Relaxed structures from a DFT study of interstitial H in amorphous Sn-Zn oxide (Sn:Zn = 1:2)

They can include metastable forms and reference structures, such as a clean host or a free molecule. Learned potentials proposed many of the starting structures, and made any amorphous part.

A periodic cell (HO88Sn22Zn44, charge +1), relaxed in HSE06:
155
Lattice="12.4159 0 0 0 12.4159 0 0 0 12.4159" pbc="T T T"
O 6.607 5.723 0.063
O 1.981 6.199 0.121
Zn 8.874 8.609 0.23
Sn 4.925 8.916 0.16
Sn 2.386 4.225 0.317
O 0.8 10.872 0.438
O 2.834 9.269 0.474
H 0.456 11.775 0.458
O 9.155 4.075 0.63
Sn 5.186 12.104 0.618
O 3.123 11.89 0.742
O 2.91 2.325 0.762
O 10.51 11.621 0.833
O 0.262 8.038 1.081
O 8.913 1.401 1.308
Zn 8.575 11.886 1.302
Sn 11.269 4.067 1.381
O 4.365 7.354 1.408
Zn 11.483 10.043 1.442
Zn 7.548 4.886 1.458
Zn 11.049 0.98 1.582
Sn 2.235 7.532 1.603
O 0.844 3.877 1.675
O 4.006 4.599 1.68
O 5.384 10.312 1.652
Zn 4.854 2.835 1.815
O 9.932 8.8 1.845
Sn 2.134 10.681 2.068
O 5.174 0.983 2.166
Zn 1.631 2.086 2.248
Zn 11.255 7.306 2.184
O 10.485 5.589 2.342
O 0.368 0.673 2.389
O 6.819 3.392 2.627
Zn 5.186 6.127 2.596
O 10.771 2.672 2.788
Zn 8.7 2.511 2.942
O 2.66 8.998 2.936
O 0.238 10.431 3.026
O 8.344 11.165 3.066
O 7.059 6.065 3.178
O 1.917 6.277 3.159
Zn 6.452 10.483 3.342
Zn 2.936 4.645 3.433
Zn 9.224 9.387 3.581
O 2.458 11.865 3.614
Zn 4.033 0.58 3.676
O 2.837 2.729 3.752
O 11.64 7.304 4.091
O 4.794 4.962 4.243
Sn 0.513 12.204 4.229
Zn 10.155 5.629 4.319
Sn 6.785 4.417 4.404
O 7.436 9.099 4.389
Zn 11.681 2.842 4.482
O 8.825 4.051 4.535
Zn 12.325 9.127 4.451
O 5.547 11.826 4.489
Zn 9.193 12.016 4.55
O 8.506 1.372 4.666
Zn 3.232 8.597 4.668
Zn 7.289 7.247 4.777
O 11.897 4.713 4.945
Sn 0.765 6.291 4.938
O 11.032 12.262 4.913
Zn 6.623 0.956 5.008
O 0.717 1.648 5.114
O 10.451 9.495 5.214
O 4.713 7.522 5.292
O 1.43 8.159 5.317
O 3.665 0.913 5.622
O 2.322 5.146 5.596
O 9.088 6.727 5.624
O 6.742 2.881 5.714
Sn 2.557 2.581 5.758
O 0.613 10.922 5.852
Sn 4.324 5.6 6.15
O 6.543 5.616 6.112
Sn 8.813 2.765 6.171
O 3.586 9.878 6.172
Zn 7.811 9.727 6.253
O 10.818 2.746 6.365
Sn 4.61 11.693 6.384
Zn 10.576 7.937 6.577
Sn 11.038 10.985 6.588
O 8.908 11.304 6.613
O 4.067 3.631 6.667
O 12.062 6.475 6.818
Zn 1.644 9.519 6.772
O 6.082 0.654 6.925
O 6.066 10.384 6.912
Zn 11.24 4.591 7.02
Sn 5.128 8.568 7.032
Zn 12.298 1.593 7.101
O 7.091 8.056 7.111
Zn 5.518 2.505 7.285
O 1.681 2.169 7.506
O 8.925 4.413 7.478
Sn 8.107 6.345 7.452
O 11.579 9.445 7.736
O 4.299 6.782 7.793
Zn 7.56 12.192 7.816
O 11.376 0.065 7.867
O 8.538 1.856 8.037
O 1.703 8.116 8.108
O 9.625 7.394 8.221
O 3.805 11.89 8.205
Zn 2.869 1.047 8.592
Sn 0.452 6.602 8.63
O 6.103 3.342 8.867
O 12.025 4.777 8.873
O 4.604 9.117 8.865
Zn 10.103 1.104 8.974
Sn 7.99 3.678 9.218
O 7.55 5.71 9.351
Zn 5.016 10.951 9.386
O 11.834 1.961 9.487
O 2.165 6.02 9.533
Sn 3.242 7.789 9.462
Zn 0.145 9.522 9.463
O 6.888 11.589 9.556
O 3.525 2.433 9.683
Zn 2.753 4.183 9.733
Zn 0.229 0.278 9.836
Zn 9.938 8.147 9.926
O 11.988 7.624 10.133
O 2.017 9.336 10.244
O 9.725 3.732 10.371
O 12.006 11.061 10.431
O 2.082 0.091 10.503
Sn 11.886 3.618 10.546
Zn 5.233 2.977 10.58
Zn 6.986 0.67 10.814
O 9.363 0.664 10.758
O 7.428 2.61 10.982
Zn 7.203 6.801 11.007
O 9.318 9.739 11.01
Zn 7.468 10.342 10.963
O 1.362 3.591 11.088
O 4.401 7.542 11.106
Zn 10.341 11.386 11.28
Zn 3.082 1.522 11.428
O 3.985 4.359 11.377
O 9.133 7.119 11.428
O 4.583 10.641 11.371
Sn 2.464 10.781 11.464
O 5.107 1.098 11.585
Zn 9.617 5.367 11.619
Zn 0.216 6.889 11.851
O 6.852 8.696 11.941
Sn 9.186 2.312 11.962
O 11.575 5.158 11.967
Zn 4.74 5.908 12.169
O 11.227 2.495 12.358
O 7.13 11.797 12.406

A periodic cell (HO88Sn22Zn44, charge +1), relaxed in r2SCAN:
155
Lattice="12.4159 0 0 0 12.4159 0 0 0 12.4159" pbc="T T T"
O 6.726 5.845 0.115
O 1.98 6.215 0.125
Sn 4.943 8.902 0.153
Sn 2.399 4.241 0.318
O 2.915 9.076 0.282
Zn 8.605 8.294 0.543
O 0.786 10.741 0.5
O 9.151 4.058 0.646
Sn 5.163 12.065 0.646
O 2.89 2.323 0.782
O 10.441 11.519 0.828
O 3.11 11.861 0.792
O 0.198 8.02 1.085
O 8.961 1.353 1.341
Zn 11.556 9.979 1.336
Zn 8.548 11.852 1.332
Sn 11.264 4.045 1.409
O 4.405 7.338 1.44
Zn 11.127 0.872 1.549
Zn 7.549 4.862 1.49
Sn 2.236 7.613 1.574
O 0.852 3.902 1.709
O 4.045 4.594 1.672
O 5.452 10.274 1.668
Zn 4.842 2.811 1.799
O 9.858 8.742 1.877
Sn 1.897 10.909 2.137
O 5.152 0.975 2.196
Zn 11.232 7.278 2.195
Zn 1.609 2.104 2.276
O 10.437 5.573 2.361
O 0.415 0.632 2.458
O 6.841 3.363 2.626
Zn 5.172 6.193 2.706
O 10.801 2.618 2.809
O 2.582 9.156 2.848
Zn 8.731 2.478 2.957
O 0.063 10.504 3.143
O 8.337 11.163 3.107
O 7.075 6.06 3.188
O 1.979 6.34 3.166
Zn 2.928 4.656 3.39
Zn 6.432 10.483 3.381
Zn 9.238 9.399 3.618
Zn 3.987 0.646 3.71
O 2.822 2.75 3.763
O 2.425 11.888 3.782
O 11.614 7.306 4.099
O 4.787 4.946 4.243
Zn 10.145 5.614 4.333
Sn 6.79 4.395 4.406
O 7.431 9.104 4.415
Sn 0.473 12.239 4.379
Zn 11.665 2.841 4.514
O 8.838 4.026 4.544
Zn 12.282 9.126 4.473
O 5.514 11.849 4.485
Zn 3.215 8.672 4.559
Zn 9.211 12.008 4.56
O 8.494 1.351 4.681
Zn 7.336 7.248 4.759
O 11.893 4.715 4.931
Sn 0.77 6.305 4.924
Zn 6.603 0.958 5.001
O 10.995 12.324 5.058
O 0.7 1.695 5.2
O 4.664 7.542 5.239
O 1.433 8.192 5.283
O 10.418 9.496 5.271
O 2.302 5.11 5.599
O 9.092 6.716 5.62
O 3.679 0.998 5.669
O 6.725 2.874 5.735
Sn 2.534 2.665 5.799
O 0.588 10.915 5.982
Sn 4.319 5.624 6.144
O 6.537 5.637 6.098
O 3.583 9.894 6.128
Sn 8.807 2.739 6.196
Zn 7.828 9.738 6.277
O 10.819 2.761 6.409
Sn 4.593 11.722 6.388
Zn 10.559 7.912 6.589
O 4.071 3.677 6.732
Sn 11.009 10.976 6.682
O 8.898 11.302 6.718
O 12.076 6.482 6.805
Zn 1.703 9.514 6.768
O 6.078 0.668 6.941
O 6.07 10.406 6.875
Zn 11.229 4.617 7.019
Sn 5.129 8.598 6.998
O 7.107 8.075 7.139
Zn 12.293 1.653 7.222
Zn 5.487 2.497 7.304
Sn 8.075 6.322 7.449
O 8.889 4.391 7.494
O 1.682 2.243 7.578
O 4.336 6.806 7.787
O 11.427 9.408 7.854
Zn 7.537 12.224 7.858
O 11.401 0.063 7.951
O 8.528 1.825 8.075
O 1.739 8.094 8.073
O 9.664 7.248 8.219
O 3.767 11.891 8.208
Zn 2.843 1.047 8.616
Sn 0.503 6.576 8.619
O 6.08 3.319 8.899
O 12.033 4.769 8.864
O 4.625 9.151 8.852
Zn 10.102 1.1 9.002
Sn 7.975 3.664 9.249
O 7.521 5.712 9.372
Zn 0.201 9.489 9.428
O 11.843 1.959 9.509
O 2.219 6.009 9.544
Sn 3.308 7.785 9.485
H 9.36 10.289 9.47
Zn 4.931 10.981 9.45
O 6.837 11.613 9.578
O 3.513 2.409 9.731
Zn 2.778 4.167 9.728
Zn 0.256 0.268 9.864
Zn 10.031 7.992 9.902
O 12.024 7.592 10.141
O 2.053 9.347 10.175
O 9.715 3.748 10.399
O 9.301 9.911 10.36
O 12.068 11.009 10.445
O 2.093 0.059 10.521
Zn 5.214 2.958 10.617
Sn 11.879 3.632 10.563
O 9.398 0.636 10.779
Zn 6.923 0.687 10.83
Zn 7.121 6.843 10.924
O 7.423 2.594 11.021
O 4.651 7.468 11.04
Zn 7.428 10.376 10.994
O 1.366 3.626 11.088
Zn 10.463 11.445 11.319
O 4.022 4.382 11.388
O 4.605 10.656 11.412
Zn 3.057 1.466 11.475
O 9.139 7.203 11.453
O 5.093 1.118 11.646
Sn 2.307 10.724 11.565
Zn 9.558 5.4 11.66
Zn 0.211 6.861 11.869
Sn 9.195 2.283 11.991
O 11.534 5.166 11.99
O 6.95 8.738 11.982
Zn 4.822 5.868 12.271
O 11.25 2.465 12.381
O 7.144 11.806 12.408

A periodic cell (HO88Sn22Zn44, charge +1), relaxed in HSE06:
155
Lattice="12.4159 0 0 0 12.4159 0 0 0 12.4159" pbc="T T T"
O 7.141 11.803 0.002
O 6.69 5.826 0.109
O 1.996 6.203 0.134
Sn 4.934 8.902 0.158
Sn 2.39 4.232 0.341
O 2.915 9.095 0.319
Zn 8.606 8.287 0.539
O 0.803 10.746 0.502
O 9.149 4.069 0.636
Sn 5.165 12.054 0.635
O 2.875 2.319 0.792
O 10.432 11.531 0.812
O 3.124 11.838 0.798
O 0.226 8.007 1.086
O 8.967 1.377 1.327
Zn 11.557 10.012 1.334
Zn 8.551 11.877 1.345
Sn 11.259 4.056 1.401
O 4.402 7.334 1.427
Zn 11.106 0.894 1.535
Zn 7.53 4.845 1.476
Sn 2.242 7.595 1.576
O 0.837 3.901 1.697
O 4.017 4.579 1.695
O 5.455 10.273 1.657
Zn 4.806 2.791 1.81
O 9.867 8.749 1.866
Sn 1.927 10.842 2.122
O 5.15 0.954 2.182
Zn 11.25 7.296 2.208
Zn 1.591 2.104 2.287
O 10.464 5.583 2.354
O 0.36 0.666 2.475
O 6.84 3.367 2.643
Zn 5.174 6.155 2.67
O 10.787 2.662 2.807
O 2.605 9.123 2.856
Zn 8.732 2.491 2.963
O 0.087 10.489 3.123
O 8.351 11.173 3.117
O 7.067 6.056 3.188
O 1.959 6.341 3.16
Zn 2.923 4.668 3.432
Zn 6.452 10.477 3.371
Zn 9.246 9.405 3.612
Zn 4.01 0.551 3.69
O 2.396 11.885 3.728
O 2.787 2.765 3.783
O 11.626 7.312 4.112
O 4.795 4.953 4.251
Zn 10.156 5.616 4.331
Sn 0.456 12.224 4.34
Sn 6.79 4.405 4.41
O 7.444 9.097 4.408
Zn 11.678 2.856 4.505
Zn 12.285 9.139 4.489
O 5.542 11.833 4.497
O 8.83 4.042 4.557
Zn 3.227 8.656 4.577
Zn 9.189 12.016 4.603
O 8.5 1.37 4.696
Zn 7.323 7.244 4.763
Sn 0.779 6.326 4.93
Zn 6.607 0.97 5.012
O 11.916 4.729 4.95
O 10.997 12.296 5.046
O 0.695 1.666 5.182
O 4.683 7.546 5.256
O 1.439 8.202 5.288
O 10.419 9.497 5.275
O 3.691 0.948 5.633
O 2.322 5.186 5.603
O 9.084 6.711 5.626
O 6.735 2.887 5.731
Sn 2.553 2.59 5.786
O 0.58 10.912 5.954
Sn 4.312 5.626 6.14
O 6.53 5.629 6.104
O 3.602 9.899 6.132
Sn 8.811 2.761 6.196
Zn 7.822 9.724 6.272
O 10.818 2.772 6.404
Sn 4.617 11.709 6.395
Zn 10.557 7.911 6.598
O 4.053 3.662 6.69
Sn 11.012 10.975 6.674
O 8.897 11.295 6.71
O 12.095 6.494 6.82
Zn 1.717 9.528 6.759
O 6.078 0.671 6.935
O 6.073 10.392 6.889
Zn 11.289 4.608 7.013
Sn 5.132 8.586 7.004
O 7.096 8.059 7.138
Zn 12.295 1.608 7.162
Zn 5.501 2.523 7.291
Sn 8.072 6.316 7.443
O 1.69 2.183 7.541
O 8.862 4.39 7.497
O 4.315 6.808 7.777
O 11.389 0.065 7.935
O 11.423 9.424 7.852
Zn 7.535 12.223 7.856
O 8.537 1.842 8.063
O 1.719 8.128 8.099
O 9.641 7.257 8.217
O 3.791 11.898 8.201
Zn 2.859 1.043 8.633
Sn 0.507 6.593 8.625
O 4.614 9.144 8.842
O 6.089 3.302 8.906
O 12.059 4.778 8.873
Zn 10.116 1.13 8.994
Sn 7.974 3.662 9.242
O 7.519 5.7 9.361
Zn 0.195 9.498 9.442
Zn 4.941 10.972 9.445
O 11.854 1.963 9.527
O 2.218 6.037 9.539
Sn 3.293 7.805 9.48
H 9.339 10.276 9.476
O 6.842 11.616 9.583
O 3.494 2.419 9.745
Zn 2.766 4.187 9.768
Zn 0.261 0.276 9.894
Zn 10.025 7.987 9.901
O 12.022 7.59 10.139
O 2.058 9.348 10.205
O 9.718 3.749 10.384
O 9.288 9.908 10.366
O 12.052 11.022 10.443
O 2.102 0.047 10.535
Zn 5.204 2.956 10.612
Sn 11.882 3.637 10.561
Zn 6.94 0.687 10.844
O 9.397 0.664 10.774
Zn 7.131 6.819 10.932
O 7.438 2.602 11.015
O 4.609 7.496 11.04
Zn 7.413 10.37 11.003
O 1.354 3.646 11.109
Zn 10.439 11.457 11.303
O 4.009 4.368 11.414
O 9.127 7.193 11.45
O 4.607 10.646 11.415
Zn 3.063 1.465 11.484
O 5.098 1.11 11.65
Zn 9.575 5.396 11.645
Sn 2.321 10.725 11.574
Zn 0.226 6.855 11.871
Sn 9.2 2.303 11.982
O 11.537 5.164 11.981
O 6.933 8.732 11.994
Zn 4.788 5.89 12.241
O 11.238 2.489 12.376

A periodic cell (HO88Sn22Zn44, charge -1), relaxed in r2SCAN:
155
Lattice="12.4159 0 0 0 12.4159 0 0 0 12.4159" pbc="T T T"
O 6.624 5.608 0.049
O 7.228 11.923 0.047
O 2.062 6.221 0.102
Sn 4.986 8.936 0.199
Sn 2.393 4.237 0.271
Zn 8.913 8.643 0.261
O 2.949 9.305 0.452
O 9.198 4.077 0.618
O 0.774 10.855 0.566
O 3.182 11.93 0.58
Sn 5.227 12.074 0.608
O 2.923 2.345 0.781
O 10.508 11.631 0.816
O 0.301 8.032 1.081
O 8.989 1.415 1.345
Zn 8.628 11.903 1.343
Sn 11.301 4.105 1.369
O 4.41 7.357 1.444
Zn 11.149 0.961 1.512
Zn 7.59 4.853 1.459
Zn 11.579 10.128 1.458
Sn 2.281 7.591 1.581
O 0.885 3.922 1.691
O 4.063 4.588 1.661
Zn 4.855 2.805 1.755
O 9.992 8.855 1.85
O 5.406 10.33 1.755
Sn 2.203 10.773 1.96
Zn 11.282 7.323 2.128
O 5.2 0.988 2.181
Zn 1.656 2.114 2.268
O 10.461 5.631 2.326
O 0.35 0.783 2.503
O 6.859 3.381 2.631
Zn 5.202 6.1 2.591
O 10.791 2.728 2.795
Zn 8.754 2.536 2.947
O 2.604 9.069 2.937
O 0.213 10.489 3.121
O 8.359 11.178 3.094
O 7.068 6.068 3.183
O 1.992 6.311 3.175
Zn 2.945 4.642 3.38
Zn 6.463 10.504 3.381
Zn 9.252 9.407 3.578
O 2.489 11.908 3.58
Zn 4.055 0.621 3.69
O 2.832 2.76 3.784
O 11.653 7.306 4.057
O 4.781 4.964 4.252
Zn 10.146 5.65 4.295
Sn 0.54 12.205 4.269
Sn 6.778 4.411 4.405
O 7.455 9.121 4.417
Zn 12.338 9.116 4.428
Zn 11.706 2.81 4.474
O 5.556 11.844 4.53
O 8.829 4.072 4.552
Zn 3.24 8.624 4.624
Zn 9.211 12.038 4.551
O 8.502 1.387 4.662
Zn 7.269 7.269 4.76
O 11.891 4.704 4.922
Sn 0.773 6.292 4.913
Zn 6.622 0.972 5.013
O 11.032 12.314 4.977
O 0.719 1.656 5.197
O 10.461 9.504 5.192
O 4.69 7.545 5.305
O 1.444 8.163 5.342
O 3.646 0.939 5.635
O 2.291 5.128 5.648
O 9.065 6.74 5.601
O 6.717 2.888 5.737
Sn 2.535 2.618 5.81
O 0.625 10.956 5.948
O 6.523 5.625 6.12
Sn 8.797 2.771 6.184
Sn 4.303 5.615 6.165
O 3.573 9.909 6.153
Zn 7.77 9.736 6.289
O 10.808 2.733 6.358
Sn 4.598 11.732 6.43
Zn 10.511 7.951 6.554
Sn 11.013 10.996 6.593
O 8.876 11.32 6.61
O 4.074 3.648 6.72
O 12.023 6.504 6.771
Zn 1.687 9.544 6.767
O 6.088 0.679 6.944
Zn 11.216 4.593 6.963
O 6.036 10.395 6.975
O 7.032 8.07 7.141
Sn 5.057 8.588 7.092
Zn 12.275 1.653 7.196
Zn 5.491 2.493 7.349
O 8.915 4.425 7.487
Sn 8.052 6.345 7.452
O 1.665 2.228 7.583
O 4.241 6.797 7.817
O 11.381 9.433 7.756
Zn 7.537 12.173 7.848
O 11.37 0.041 7.941
O 8.503 1.863 8.047
O 9.558 7.399 8.194
O 1.587 8.263 8.213
O 3.793 11.931 8.247
Sn 0.418 6.556 8.586
Zn 2.721 0.999 8.723
O 12.024 4.72 8.787
O 6.09 3.364 8.91
O 4.409 9.158 8.895
Zn 10.036 1.122 8.967
Sn 7.985 3.705 9.259
O 11.763 2.005 9.414
O 7.528 5.733 9.382
O 2.15 5.947 9.429
Zn 0.046 9.29 9.363
Zn 4.907 10.981 9.529
Sn 3.162 7.748 9.609
O 6.875 11.621 9.562
Zn 0.08 0.257 9.748
O 3.553 2.388 9.693
Zn 2.758 4.108 9.661
Zn 9.818 8.156 9.901
O 11.768 7.468 10.032
H 3.068 10.566 10.154
O 9.738 3.763 10.38
O 1.83 0.266 10.495
Sn 11.896 3.638 10.529
O 12.241 10.871 10.453
Zn 5.196 2.952 10.613
O 1.62 8.599 10.744
O 9.51 0.618 10.775
Zn 6.952 0.679 10.803
O 7.483 2.565 10.986
O 1.377 3.589 11.045
O 9.285 9.778 10.981
Zn 7.204 6.799 11.074
O 4.539 7.519 11.098
Zn 7.359 10.374 11.087
O 3.982 4.388 11.334
Sn 1.858 10.655 11.341
Zn 10.444 11.312 11.298
Zn 3.048 1.357 11.522
O 9.138 7.136 11.456
O 5.167 10.601 11.455
O 5.119 1.145 11.61
Zn 9.692 5.409 11.628
Zn 0.419 7.146 11.703
Sn 9.239 2.28 11.97
O 11.635 5.179 11.957
O 6.956 8.608 12.109
Zn 4.763 5.894 12.195
O 11.285 2.486 12.359

A periodic cell (HO88Sn22Zn44, charge -1), relaxed in HSE06:
155
Lattice="12.4159 0 0 0 12.4159 0 0 0 12.4159" pbc="T T T"
O 6.584 5.62 0.072
O 2.08 6.212 0.118
O 7.217 11.92 0.055
Sn 4.977 8.938 0.193
Sn 2.381 4.233 0.297
Zn 8.906 8.627 0.254
O 2.949 9.296 0.45
O 9.196 4.082 0.603
O 0.78 10.841 0.564
O 3.182 11.908 0.583
Sn 5.218 12.062 0.594
O 2.9 2.341 0.792
O 10.502 11.639 0.81
O 0.322 8.016 1.086
O 8.997 1.435 1.33
Zn 8.627 11.929 1.349
Sn 11.294 4.109 1.358
Zn 7.574 4.829 1.445
O 4.409 7.359 1.434
Zn 11.146 0.974 1.495
Zn 11.566 10.145 1.463
Sn 2.288 7.588 1.584
O 0.866 3.922 1.683
O 4.034 4.574 1.684
O 5.41 10.328 1.739
Zn 4.803 2.78 1.759
O 9.995 8.85 1.843
Sn 2.199 10.754 1.949
Zn 11.295 7.329 2.139
O 5.189 0.966 2.167
Zn 1.635 2.123 2.29
O 10.485 5.629 2.323
O 0.326 0.787 2.514
Zn 5.212 6.082 2.565
O 6.868 3.383 2.65
O 10.791 2.752 2.791
O 2.626 9.071 2.923
Zn 8.76 2.541 2.952
O 0.211 10.482 3.117
O 8.374 11.186 3.099
O 7.066 6.066 3.191
O 1.975 6.326 3.17
Zn 2.946 4.668 3.423
Zn 6.481 10.496 3.363
Zn 9.256 9.41 3.574
O 2.46 11.9 3.55
Zn 4.08 0.515 3.673
O 2.79 2.786 3.807
O 11.654 7.306 4.071
O 4.795 4.972 4.256
Zn 10.161 5.65 4.296
Sn 0.522 12.19 4.255
Sn 6.785 4.421 4.408
O 7.464 9.117 4.412
Zn 12.324 9.128 4.445
Zn 11.717 2.829 4.468
O 5.587 11.826 4.541
O 8.829 4.082 4.566
Zn 3.243 8.63 4.623
Zn 9.197 12.042 4.582
O 8.513 1.4 4.677
Zn 7.27 7.267 4.767
O 11.92 4.72 4.943
Sn 0.783 6.32 4.919
Zn 6.63 0.981 5.024
O 11.031 12.293 4.981
O 0.716 1.631 5.18
O 10.454 9.506 5.203
O 4.695 7.553 5.31
O 1.443 8.187 5.334
O 3.668 0.895 5.603
O 2.314 5.215 5.646
O 9.059 6.731 5.613
O 6.732 2.899 5.733
Sn 2.555 2.543 5.798
O 0.613 10.955 5.94
O 6.517 5.616 6.125
Sn 8.805 2.789 6.184
Sn 4.3 5.622 6.155
O 3.591 9.915 6.153
Zn 7.763 9.731 6.287
O 10.811 2.745 6.357
Sn 4.625 11.72 6.438
Zn 10.503 7.945 6.569
Sn 11.009 10.994 6.596
O 8.878 11.315 6.615
O 4.053 3.639 6.676
O 12.045 6.519 6.786
Zn 1.705 9.555 6.758
O 6.091 0.682 6.937
Zn 11.275 4.588 6.962
O 6.037 10.38 6.992
Zn 12.279 1.615 7.149
O 7.023 8.054 7.134
Sn 5.058 8.575 7.088
Zn 5.501 2.52 7.325
O 1.678 2.164 7.546
O 8.886 4.419 7.493
Sn 8.042 6.335 7.452
O 4.241 6.795 7.802
O 11.354 9.446 7.764
O 11.373 0.04 7.937
Zn 7.548 12.196 7.851
O 8.517 1.868 8.034
O 9.533 7.393 8.197
O 1.578 8.286 8.222
O 3.822 11.935 8.242
Sn 0.425 6.574 8.592
Zn 2.741 0.99 8.74
O 12.05 4.735 8.798
O 6.099 3.327 8.918
O 4.399 9.152 8.878
Zn 10.057 1.155 8.965
Sn 7.982 3.699 9.254
O 11.783 2.017 9.422
O 7.516 5.713 9.375
O 2.154 5.978 9.425
Zn 0.039 9.302 9.359
Zn 4.942 10.968 9.509
Sn 3.153 7.77 9.607
O 6.894 11.63 9.567
O 3.524 2.402 9.71
Zn 2.747 4.133 9.704
Zn 0.087 0.264 9.753
Zn 9.813 8.145 9.903
O 11.776 7.475 10.029
H 3.037 10.552 10.143
O 9.741 3.758 10.363
O 1.838 0.255 10.498
Sn 11.897 3.645 10.527
O 12.247 10.877 10.458
Zn 5.177 2.949 10.607
O 1.626 8.598 10.745
O 9.533 0.637 10.773
Zn 6.949 0.682 10.822
O 7.504 2.565 10.98
O 9.284 9.771 10.988
O 1.364 3.613 11.069
Zn 7.186 6.784 11.084
O 4.525 7.536 11.086
Zn 7.36 10.374 11.094
Sn 1.853 10.652 11.342
Zn 10.433 11.313 11.294
O 3.969 4.377 11.363
O 9.114 7.121 11.446
O 5.157 10.598 11.45
Zn 3.038 1.363 11.528
O 5.114 1.145 11.619
Zn 9.7 5.404 11.61
Zn 0.446 7.158 11.704
O 11.629 5.17 11.95
Sn 9.249 2.291 11.959
O 6.938 8.611 12.109
Zn 4.723 5.913 12.188
O 11.279 2.5 12.355

A periodic cell (HO88Sn22Zn44, charge -1), relaxed in r2SCAN:
155
Lattice="12.4159 0 0 0 12.4159 0 0 0 12.4159" pbc="T T T"
O 1.97 6.173 0.089
Sn 4.981 8.823 0.127
Sn 2.363 4.172 0.232
Zn 8.869 8.6 0.173
O 2.958 9 0.226
O 0.83 10.718 0.391
Sn 5.229 12.032 0.598
Zn 11.897 0.576 0.72
O 2.873 2.259 0.695
O 9.089 4.089 0.679
O 10.537 11.61 0.69
O 3.17 11.805 0.745
O 0.224 8.001 1.021
Zn 11.569 9.99 1.228
Zn 8.677 11.96 1.23
O 8.525 1.453 1.273
Sn 11.224 4.003 1.402
Zn 7.46 4.935 1.499
O 4.444 7.312 1.516
Sn 2.24 7.576 1.527
O 0.826 3.849 1.643
O 3.963 4.532 1.554
O 5.456 10.241 1.628
Zn 4.883 2.828 1.772
O 9.956 8.823 1.757
O 5.15 0.967 2.132
Zn 11.23 7.286 2.118
Sn 1.894 10.939 2.074
O 0.591 0.552 2.344
Zn 1.668 2.12 2.256
O 10.454 5.588 2.319
O 6.761 3.426 2.622
O 10.728 2.676 2.827
O 2.547 9.156 2.768
Zn 8.725 2.489 2.901
O 8.377 11.205 2.982
O 1.983 6.336 3.146
O 0.064 10.504 3.06
O 7.063 6.144 3.223
Zn 5.16 6.751 3.194
Zn 2.995 4.684 3.275
Zn 6.491 10.515 3.274
Zn 9.294 9.472 3.479
Zn 4.006 0.596 3.637
O 2.867 2.783 3.719
O 2.469 11.809 3.773
O 11.62 7.293 4.029
O 4.758 5.005 4.204
Zn 10.178 5.571 4.276
O 7.498 9.136 4.288
Sn 0.489 12.24 4.305
Sn 6.756 4.435 4.386
Zn 12.249 9.121 4.374
O 5.55 11.837 4.424
Zn 9.229 12.064 4.433
Zn 11.632 2.821 4.49
O 8.8 4.065 4.53
Zn 3.12 8.776 4.518
O 8.493 1.381 4.644
Zn 7.588 7.3 4.708
O 11.915 4.711 4.911
Sn 0.771 6.312 4.893
O 11.007 12.316 4.928
Zn 6.61 0.968 4.952
O 0.72 1.707 5.066
O 4.607 7.552 5.051
O 1.379 8.225 5.243
O 10.421 9.497 5.194
O 3.692 0.972 5.592
O 2.275 5.143 5.63
O 9.178 6.669 5.632
Sn 2.51 2.61 5.735
O 6.703 2.872 5.684
O 0.598 10.984 5.936
Sn 4.282 5.563 6.117
O 6.491 5.582 6.114
O 3.55 9.874 6.105
Sn 8.798 2.76 6.168
Zn 7.81 9.768 6.167
Sn 4.6 11.707 6.323
O 10.819 2.774 6.38
Zn 10.578 7.944 6.574
Sn 10.991 11 6.59
O 8.869 11.313 6.575
O 4.034 3.618 6.677
O 12.055 6.502 6.78
Zn 1.577 9.512 6.772
O 6.051 10.371 6.793
O 6.092 0.642 6.885
O 7.079 8.041 6.89
Sn 5.098 8.581 6.896
Zn 11.228 4.628 6.97
Zn 12.25 1.653 7.342
Zn 5.479 2.463 7.256
Sn 8.055 6.335 7.423
O 1.668 2.154 7.51
O 8.894 4.415 7.471
O 4.331 6.811 7.673
O 11.591 9.42 7.704
O 11.183 0.128 7.785
Zn 7.59 12.24 7.799
O 8.506 1.846 8.043
O 1.796 8.046 8.002
O 3.812 11.86 8.145
O 9.56 7.424 8.182
Zn 2.797 0.958 8.602
Sn 0.5 6.596 8.589
O 6.035 3.349 8.821
O 11.994 4.79 8.825
O 4.667 9.087 8.801
Zn 10.077 1.04 9.04
Sn 7.93 3.679 9.205
O 7.465 5.729 9.302
Zn 0.153 9.567 9.433
Zn 4.974 10.936 9.38
O 11.831 1.928 9.503
O 2.222 5.974 9.473
Sn 3.316 7.753 9.457
O 6.872 11.571 9.496
O 3.499 2.355 9.681
Zn 2.764 4.12 9.681
Zn 9.954 8.103 9.893
O 12.006 7.623 10.091
O 2.027 9.3 10.131
O 11.945 11.142 10.257
O 9.653 3.755 10.373
O 2.245 12.353 10.417
Zn 0.308 0.433 10.478
Sn 11.801 3.642 10.519
Zn 5.21 2.949 10.57
Zn 6.997 0.637 10.788
O 9.272 0.664 10.771
O 7.348 2.621 10.947
Zn 7.096 6.813 10.929
O 9.307 9.709 10.917
Zn 7.452 10.321 10.902
O 1.304 3.637 11
O 4.595 7.378 11.038
Zn 10.297 11.349 11.149
O 3.99 4.352 11.313
O 4.631 10.586 11.348
Zn 3.119 1.379 11.43
O 9.098 7.11 11.366
Sn 2.442 10.652 11.51
O 5.136 1.05 11.573
Zn 9.523 5.371 11.69
Zn 0.2 6.835 11.814
O 6.907 8.67 11.907
H 0.598 0.993 12.024
Sn 9.079 2.324 12.014
O 11.514 5.159 11.967
O 11.122 2.51 12.333
O 6.669 5.661 12.398
Zn 4.772 5.775 12.395
O 7.173 11.728 12.357
